Calculated properties

| Crystal | Space group | System | Theory | Substitution energy [eV] |
|---|---|---|---|---|
| Ruddlesden-Popper dibarium stannate | - | Li-on-Sn substitution (LiSn), 1 out of 5 | HSE06 | 6.5 |
| ordered MgSe$_{0.25}$Te$_{0.75}$ | No. 160 | Br-on-Se substitution (BrSe), 1 out of 4 | PBEsol | 1.2 |
| Sc$_{10}$Ge$_4$N$_3$ | No. 139 | S-on-N substitution (SN) (site 1 of 2), 1 out of 6 | SevenNet-l3i5 (machine-learned potential) | 2.0 |
| Cd2Hg2SSe3 | R3m | Te substituting for Se (next to 3 Cd and 1 Hg), 1 in 12 | r2SCAN | 0.4 |